Crystal	Space group	System	experimental value	Theory	Remark	Result
L12 Pd₃Fe	-	spins alternating (001) planes	Pd3Fe (Cu3Au type (L1_2), Pm-3m): saturation moment per atom 0.975 μB	DFT (r2SCAN)	-	net spin moment 0.00 μB/atom
C₇H₈S	P2₁	+2.4% biaxial strain in the (010) plane	-	SCC-DFTB+LJ (tight binding)	doubtful	me* 7.80 m_0
MgTaPt6	P4/mmm	-	-	BLYP	-	theoretical bandgap energy 0.00 eV
C54 TiGe₂	Fddd	+1% biaxial strain in the (010) plane	-	PET-OMAD-S (machine-learned potential)	-	strain energy 3.099 meV/atom; average in-plane normal stress (+ tensile, − compressive) 3.130 GPa